Zr-Ti-Ni compound ZrTiNi (#129) by BLYP => N(E) within ~0.2 eV of E_F 1.167 states/eV per atom
Ru-Co-Al compound Ru2CoAl4 (#166), -2% uniaxial strain along [11-20] by DFT (PBEsol) => N(E) within ~0.2 eV of E_F 0.511 states/eV per atom, E_strain 3.457 meV atom⁻¹, applied uniaxial stress (σ > 0 for tension) -3.795 GPa
Ir-Pt compound IrPt (#166) by DFT-LDA => N(E) within ~0.2 eV of E_F 1.302 states/eV per atom, average electron speed at the Fermi level 4.985 10⁵ m/s, direction-averaged Drude plasma frequency 8.643 eV, basal-plane Drude plasma energy ħω_p 8.416 eV, ħω_p,c 9.080 eV, direction-averaged ρλ 4.154 10⁻¹⁶ Ω m²
Rh-Ni-Hg compound RhNiHg2 (#123) by r2SCAN meta-GGA => N(E) within ~0.2 eV of E_F 0.293 states/eV per atom, average electron speed at the Fermi level 6.061 10⁵ m/s
WC (tungsten monocarbide) (#63) by r2SCAN meta-GGA => N(E) within ~0.2 eV of E_F 0.415 states/eV per atom, average electron speed at the Fermi level 7.442 10⁵ m/s
Ta-Rh compound TaRh (#10) by DFT (PBEsol) => N(E) within ~0.2 eV of E_F 0.948 states/eV per atom, polycrystalline shear modulus in the Voigt-Reuss-Hill approximation 48.27 GPa, Hill Young's modulus E_H 136.3 GPa, direction-averaged Drude plasma frequency 5.361 eV, direction-averaged ρλ 7.523 10⁻¹⁶ Ω m², relative energy vs. the P4/mmm polymorph 23.20 meV atom⁻¹
CaNiPdSi2 (calcium nickel palladium silicide) (#119) by HSE06 hybrid DFT => N(E) within ~0.2 eV of E_F 0.445 states/eV per atom, polycrystalline shear modulus in the Voigt-Reuss-Hill approximation 47.53 GPa, Hill Young's modulus E_H 125.0 GPa, elastic stiffness coefficient c11 172.7 GPa, elastic stiffness coefficient c12 60.10 GPa, elastic stiffness coefficient c13 93.58 GPa
SrPtSi3 (I4mm), at 5 GPa by rev-vdW-DF2 => N(E) within ~0.2 eV of E_F 0.283 states/eV per atom
Ti2W3N5 (P-6m2) by LDA (VWN) => N(E) within ~0.2 eV of E_F 0.312 states/eV per atom
Ru-Au-Al compound Ru2AuAl3 (#65) by DFT-LDA => N(E) within ~0.2 eV of E_F 0.214 states/eV per atom
TiGaB (titanium gallium boride) (#187), -0.5% biaxial strain in the (0001) plane by DFT (PBEsol) => N(E) within ~0.2 eV of E_F 0.154 states/eV per atom, average electron speed at the Fermi level 3.055 10⁵ m/s, E_strain 0.795 meV atom⁻¹, half-trace of the in-plane stress tensor (compression negative) -2.278 GPa
TaSnSSe3 (#156) by HSE12s => N(E) within ~0.2 eV of E_F 0.450 states/eV per atom
Mn4STe3 (R3m) by AM05 (remark: not the ground state) => N(E) within ~0.2 eV of E_F 0.525 states/eV per atom, spin polarization ratio near the Fermi energy -71.23 %, maximum site-projected spin moment 4.404 μ_B
In-Au-Bi compound In3AuBi4 (#121), on the lattice of In3AuSb4 by MS-PBEl => N(E) within ~0.2 eV of E_F 0.459 states/eV per atom
VWP2 (P-3m1) by r²SCAN+SOC => N(E) within ~0.2 eV of E_F 0.442 states/eV per atom, average electron speed at the Fermi level 4.074 10⁵ m/s
Ta-Pt compound Ta7Pt (#139) by DFT (PBEsol) => N(E) within ~0.2 eV of E_F 0.685 states/eV per atom, polycrystalline shear modulus in the Voigt-Reuss-Hill approximation 87.47 GPa, Hill Young's modulus E_H 232.3 GPa, elastic stiffness coefficient c11 342.8 GPa, elastic stiffness coefficient c12 155.5 GPa, elastic stiffness coefficient c13 178.9 GPa
TaNiSi (tantalum nickel silicide) (#216), at 10 GPa by r2SCAN meta-GGA => N(E) within ~0.2 eV of E_F 0.673 states/eV per atom, average electron speed at the Fermi level 4.109 10⁵ m/s, direction-averaged Drude plasma frequency 4.921 eV, direction-averaged ρλ 9.079 10⁻¹⁶ Ω m²
InGaAsSb (#11), on the lattice of InGaPSb by HSE06 hybrid DFT => N(E) within ~0.2 eV of E_F 0.292 states/eV per atom
niobium gallium carbide MAX phase (#194), +2.4% biaxial strain in the (10-10) plane, other dimensions held by r²SCAN+D3(BJ)-ATM => N(E) within ~0.2 eV of E_F 0.438 states/eV per atom, E_strain 22.23 meV atom⁻¹, half-trace of the in-plane stress tensor (compression negative) 9.715 GPa
C15 TaCo2 by HSE06 hybrid DFT => N(E) within ~0.2 eV of E_F 0.642 states/eV per atom, spin polarization ratio near the Fermi energy -24.08 %, maximum site-projected spin moment 2.256 μ_B
Ba2TiSnS6 (barium titanium tin sulfide) (#225) by r2SCAN meta-GGA => N(E) within ~0.2 eV of E_F 0.180 states/eV per atom
BaRuIrAs2 (barium ruthenium iridium arsenide) (#119) by WC => N(E) within ~0.2 eV of E_F 0.469 states/eV per atom
CrB-type YGe, +3.6% shear strain between [010] and [100] by r2SCAN meta-GGA => N(E) within ~0.2 eV of E_F 0.461 states/eV per atom, average electron speed at the Fermi level 4.936 10⁵ m/s, E_strain 5.048 meV atom⁻¹, shearing stress 1.966 GPa
Ni-Cu-Al compound NiCu3Al4 (#123) by SOGGA => N(E) within ~0.2 eV of E_F 0.235 states/eV per atom